{"formula": "gamma-TiCu", "sg": "P4/nmm", "case": "(001) surface, 11.8 Å film", "xc": "DFT-PBE", "density of states within about 0.2 eV of the Fermi level [states/eV per atom]": 1.139}
{"formula": "GePt2Si(100) slab", "sg": "Pmn21", "case": "7.3 Å film", "xc": "DFT (LDA)", "density of states within about 0.2 eV of the Fermi level [states/eV per atom]": 0.404}
{"formula": "Al2Ti(001) slab", "sg": "I41/amd", "case": "6.1 Å film", "xc": "DFT-PBE", "remark": "doubtful", "density of states within about 0.2 eV of the Fermi level [states/eV per atom]": 0.433}
{"formula": "Al2CaSi2(11-20) slab", "sg": "P-3m1", "case": "6.2 Å film", "xc": "DFT-PBE", "density of states within about 0.2 eV of the Fermi level [states/eV per atom]": 0.267}
{"formula": "NaCl-type InP(001) slab", "case": "16.4 Å film", "xc": "DFT-r2SCAN", "density of states within about 0.2 eV of the Fermi level [states/eV per atom]": 0.522}
{"formula": "Ga2Y(11-20) slab", "sg": "P6/mmm", "case": "10.6 Å film", "xc": "DFT-r2SCAN", "density of states within about 0.2 eV of the Fermi level [states/eV per atom]": 0.595}
{"formula": "HfN3Zr2(010) slab", "sg": "Immm", "case": "4.5 Å film", "xc": "DFT-PBEsol", "remark": "doubtful", "density of states within about 0.2 eV of the Fermi level [states/eV per atom]": 0.451}
{"formula": "Hf3ZrN4", "sg": "R-3m", "xc": "DFT-PBEsol", "density of states within about 0.2 eV of the Fermi level [states/eV per atom]": 0.303}
{"formula": "beta-brass (CuZn)", "sg": "Pm-3m", "case": "(110) surface, 12.5 Å film", "xc": "r²SCAN+D3(BJ)", "remark": "doubtful", "density of states within about 0.2 eV of the Fermi level [states/eV per atom]": 0.319}
{"formula": "Ba2GeSi", "case": "film, in (010) orientation,, about 8 Å thick (on the ordered crystal's own axes), with Pb for the outermost Si", "xc": "DFT-r2SCAN", "density of states within about 0.2 eV of the Fermi level [states/eV per atom]": 0.827}
{"formula": "InSb", "case": "film, in (100) orientation,, about 12 Å thick, with P for the outermost Sb", "xc": "RPBE", "density of states within about 0.2 eV of the Fermi level [states/eV per atom]": 0.530}
{"formula": "fluorite-type CoSi2(110) slab", "case": "7.6 Å film", "xc": "DFT-PBEsol", "density of states within about 0.2 eV of the Fermi level [states/eV per atom]": 0.690}
{"formula": "WC-type MoP(11-20) slab", "case": "8.0 Å film", "xc": "DFT-PBE", "density of states within about 0.2 eV of the Fermi level [states/eV per atom]": 0.927}
{"formula": "CsCl-type RuTi(110) slab", "case": "13.1 Å film", "xc": "DFT (LDA)", "density of states within about 0.2 eV of the Fermi level [states/eV per atom]": 0.652}
{"formula": "orthorhombic PtSi", "sg": "Pnma", "case": "(100) surface, 5.6 Å film", "xc": "DFT-PBE", "density of states within about 0.2 eV of the Fermi level [states/eV per atom]": 0.559}
{"formula": "HfMoN2(11-20) slab", "sg": "P-6m2", "case": "4.5 Å film", "xc": "DFT-r2SCAN", "density of states within about 0.2 eV of the Fermi level [states/eV per atom]": 0.549}
{"formula": "NiPd", "sg": "R-3m", "xc": "DFT-PBEsol", "density of states within about 0.2 eV of the Fermi level [states/eV per atom]": 1.578, "mean Fermi velocity [10⁵ m/s]": 2.944, "spin polarisation near the Fermi level [%]": -76.28, "largest spin moment on one atom [μB]": 0.836}
{"formula": "Al2CoRu(110) slab", "sg": "P4/mmm", "case": "4.1 Å film", "xc": "DFT-PBEsol", "density of states within about 0.2 eV of the Fermi level [states/eV per atom]": 1.445}
{"formula": "S4TiV", "sg": "P2/m", "case": "freestanding sheet, 1 layer", "xc": "LDA (VWN)", "density of states within about 0.2 eV of the Fermi level [states/eV per atom]": 0.597}
{"formula": "S2TiV", "case": "film, in (010) orientation,, about 12 Å thick (on the ordered crystal's own axes)", "xc": "rVV10", "density of states within about 0.2 eV of the Fermi level [states/eV per atom]": 0.654}
{"formula": "CoAl6", "case": "(001) film, about 13 Å thick", "xc": "DFT-PBE", "density of states within about 0.2 eV of the Fermi level [states/eV per atom]": 0.443}
{"formula": "AlFe2Si", "sg": "Fm-3m", "xc": "DFT-PBE", "density of states within about 0.2 eV of the Fermi level [states/eV per atom]": 0.772, "mean Fermi velocity [10⁵ m/s]": 3.219}
{"formula": "θ-Al2Cu", "sg": "I4/mcm", "case": "(101) surface, 9.4 Å film", "xc": "DFT-PBEsol", "density of states within about 0.2 eV of the Fermi level [states/eV per atom]": 0.389}
{"formula": "CSi(100) slab", "sg": "Ama2", "case": "7.2 Å film", "xc": "DFT-r2SCAN", "density of states within about 0.2 eV of the Fermi level [states/eV per atom]": 0.170}
{"formula": "CoNiRu", "sg": "Imm2", "xc": "DFT-PBEsol", "density of states within about 0.2 eV of the Fermi level [states/eV per atom]": 1.227, "mean Fermi velocity [10⁵ m/s]": 2.542}
{"formula": "delafossite PdCoO2", "sg": "R-3m", "case": "(10-10) surface, 5.0 Å film", "xc": "PW91", "density of states within about 0.2 eV of the Fermi level [states/eV per atom]": 0.834}
{"formula": "face-centered cubic Ni(111) slab", "case": "6.0 Å film", "xc": "PW91", "density of states within about 0.2 eV of the Fermi level [states/eV per atom]": 1.960, "spin polarisation near the Fermi level [%]": -82.95, "largest spin moment on one atom [μB]": 0.683}
{"formula": "I2N2NbW", "sg": "Cm", "case": "freestanding sheet, 2 layers", "xc": "PBE+D3(BJ)", "density of states within about 0.2 eV of the Fermi level [states/eV per atom]": 0.402}
{"formula": "CoNiGe2", "sg": "Pmn21", "case": "(010) surface, 10.7 Å film", "xc": "DFT-r2SCAN", "density of states within about 0.2 eV of the Fermi level [states/eV per atom]": 0.718}
{"formula": "Ni2Si(010) slab", "sg": "Pnma", "case": "3.7 Å film", "xc": "DFT-PBEsol", "density of states within about 0.2 eV of the Fermi level [states/eV per atom]": 0.980}
{"formula": "MnSe", "sg": "Fm-3m", "xc": "DFT-PBEsol", "remark": "not the ground state", "density of states within about 0.2 eV of the Fermi level [states/eV per atom]": 0.595, "mean Fermi velocity [10⁵ m/s]": 5.744, "spin polarisation near the Fermi level [%]": -24.37, "largest spin moment on one atom [μB]": 3.877}
{"formula": "Nb2PdS6", "sg": "C2/m", "xc": "DFT-r2SCAN", "density of states within about 0.2 eV of the Fermi level [states/eV per atom]": 0.151}